Simulation summary

Within DFT-PBEsol, Ga$_{\mathrm{Fe}}$ (site 1 of 2) in Cs$_7$F$_{15}$Fe$_4$ [P2$_1$/c] (1/8 substitution) is found to have a total spin moment per cell of 27 Bohr magnetons and a highest spin magnetic moment among all atomic sites of 3.419 Bohr magnetons. Neutral antisite barium on the bismuth sublattice in AgBaBiS₃ [P2₁/m] (24-atom host supercell) was studied in optB88-vdW (remark: doubtful), where its total spin moment per cell equals 0.245 Bohr magnetons and its highest spin magnetic moment among all atomic sites equals 0.031 Bohr magnetons.